Simulation summary

orthorhombic niobium vanadium carbide (Nb3VC4) in Cmmm / DFT (r2SCAN) / magnetic moment 0.00 μB/atom
trigonal manganese tin chloride (Mn2SnCl6) in P-31m / r²SCAN+U+rVV10 / magnetic moment 0.00 μB/atom